Calculated properties

| Crystal | Symmetry | experiment | Theory | B0 [GPa] |
|---|---|---|---|---|
| Lu4BiSb3 | Pm-3m | - | r2SCAN meta-GGA | 65 |
| NbMoTe₃I | Pmmn | - | r2SCAN+rVV10 | 38 |
| Rb₂BeSiTe₂Se₂ | C2/c | - | r2SCAN+rVV10 | 24 |
| Cu2ZnSiS4 | Pc | - | r2SCAN meta-GGA | 86 |
| Ti₃Ge₂N₂ | P3̄m1 | - | r2SCAN meta-GGA | 179 |
| CaYPt₂ | P4/mmm | - | r2SCAN meta-GGA | 88 |
| Sr₃Y₈PdF₃₂ | Cm | - | r2SCAN meta-GGA | 67 |
| Au₄In₇Bi | P4̄3m | - | r2SCAN meta-GGA | 67 |
| Al₂SnS₄ | Pnna | - | r2SCAN+rVV10 | 27 |
| Ta₆MoN₇ | P3₁ | - | r2SCAN meta-GGA | 361 |
| ThNi₂P₂ | Pnma | - | r2SCAN meta-GGA | 152 |
| Ga₂O₃ (gallia) | Pnma | Ga2O3 (β, C2/m): bulk modulus 185 GPa (Voigt average from measured single-crystal stiffnesses) | DFT (PBEsol) | 171 |
| ZnGeO₃ (zinc metagermanate) | C2/c | - | r2SCAN meta-GGA | 103 |
| Bi₂CdGeS₆ | Pmn2₁ | - | r2SCAN+rVV10 | 32 |
| LiTlBa₂Mg₄Cr₂O₈(PO₄)₄ | R3 | - | r2SCAN+rVV10 | 65 |
| Zr2Ta4C5 | C2/m | - | r2SCAN meta-GGA | 251 |
| PrCoGe₂ | Cmcm | - | r2SCAN meta-GGA | 96 |
| ordered Ba₀.₅Sr₀.₅PtO₃ | P2₁/c | - | r2SCAN meta-GGA | 80 |
| Y₂Ni₂O₇ | Fd3̄m | - | r2SCAN meta-GGA | 207 |
| Mo₅Os₄Ir₁₅ | P6̄m2 | - | r2SCAN meta-GGA | 374 |
| Ca₁₂Y₁₈ZnGe₁₈ | R3̄m | - | r2SCAN meta-GGA | 60 |
| RbBe2(BO3)F2 | R32 | - | r2SCAN meta-GGA | 56 |
| HgInP2 | P-4m2 | - | r2SCAN+rVV10 | 66 |
| MnScHf₃N₅ | Cm | - | r2SCAN meta-GGA | 243 |
| Mg₂₉Ga₂Te₃₂ | P4̄2m | - | r2SCAN+rVV10 | 35 |
| CsBaSr₂Ge₄ | Pmmn | - | r2SCAN meta-GGA | 25 |
| NiCr₇N₈ | P4/mmm | - | r2SCAN meta-GGA | 267 |
| Zr₅TiMo₁₂O₄₇Se | Cm | - | r2SCAN+rVV10 | 28 |
| Hf₇WO₁₆ | P1 | - | r2SCAN meta-GGA | 235 |
| PdAl2 | Fm-3m | - | r2SCAN meta-GGA | 121 |
| ZrMo₃N₆ | P6₃/mcm | - | DFT (PBEsol) | 305 |
| Cu₃HgTeI₃ | R3m | - | r2SCAN meta-GGA | 37 |